Computed values

We ran r2SCAN+rVV10 on Mo on free-standing pristine 1L h-BN under +2% biaxial strain (tensile) (at its adsorption site) (remark: this method missed its lab check) and found that its perpendicular distance from the mid-plane of the sheet is 2.96 Å.
We ran r2SCAN+rVV10 on lone cesium atom on a free-standing one-layer 1H-MoSe2 membrane with one vacant Se column (two Se atoms missing) (saddle-point geometry for through-sheet diffusion) and found that its perpendicular distance from the mid-plane of the sheet is 0.70 Å, its Bader partial charge of cesium is 0.67 e, its m_Hirshfeld(Cs) is 0.16 μB, its N↑ − N↓ is 3 μB, its nearest-neighbor Cs–Mo distance is 2.83 Å and its nearest-neighbor Cs–Se distance is 3.40 Å.
When single Mn adatom on a free-standing pristine 1H-TaS2 monolayer (saddle-point geometry for through-sheet diffusion) is calculated with rev-vdW-DF2, the perpendicular distance from the mid-plane of the sheet is 0.30 Å, the Bader partial charge of manganese is 0.47 e, the m_Hirshfeld(Mn) is 0.77 μB, the N↑ − N↓ is 0.37 μB, the nearest-neighbor Mn–S distance is 2.23 Å and the nearest-neighbor Mn–Ta distance is 2.31 Å.
When one Al atom on free-standing monolayer 1H-MoS2 with Nb in place of one Mo (where it lands) is calculated with r2SCAN+rVV10 (remark: this method missed its lab check), the perpendicular distance from the mid-plane of the sheet is 3.28 Å.
When one Ni adatom on free-standing monolayer 1H-MoS2 with two S vacancies, one per face at the closest possible separation, under 2% biaxial tensile strain (saddle-point geometry for through-sheet diffusion) is calculated with r2SCAN+rVV10 (remark: the top is a crossing of two electronic states), the perpendicular distance from the mid-plane of the sheet is 0.42 Å, the Bader partial charge of nickel is -0.51 e, the nearest-neighbor Ni–Mo distance is 2.20 Å and the ΔE_def(sheet) is 1.95 eV.
We ran r2SCAN+rVV10 on one W atom on a perfect GaSe monolayer without a substrate (saddle-point geometry for through-sheet diffusion) (remark: the top is a crossing of two electronic states) and found that its perpendicular distance from the mid-plane of the sheet is 3.78 Å, its Bader partial charge of tungsten is 0.47 e, its nearest-neighbor W–Se distance is 2.57 Å, its nearest-neighbor W–Ga distance is 2.59 Å and its ΔE_def(sheet) is 0.37 eV.
We ran r2SCAN+rVV10 on single Ir atom on freestanding 1H-WS2 monolayer with two adjacent S column vacancies (four S atoms missing) (saddle-point geometry for through-sheet diffusion) and found that its perpendicular distance from the mid-plane of the sheet is 0.15 Å, its Bader partial charge of iridium is -0.83 e, its m_Hirshfeld(Ir) is 0.05 μB, its N↑ − N↓ is 1 μB, its nearest-neighbor Ir–W distance is 2.31 Å and its ΔE_def(sheet) is 3.83 eV.
We ran r2SCAN+rVV10 on an isolated Zn atom on suspended graphene with a 555-777 reconstructed double vacancy (saddle-point geometry for through-sheet diffusion) and found that its perpendicular distance from the mid-plane of the sheet is 0.25 Å, its Bader partial charge of zinc is 0.97 e, its m_Hirshfeld(Zn) is 0.00 μB, its N↑ − N↓ is 0 μB, its nearest-neighbor Zn–C distance is 1.88 Å and its ΔE_def(sheet) is 8.13 eV.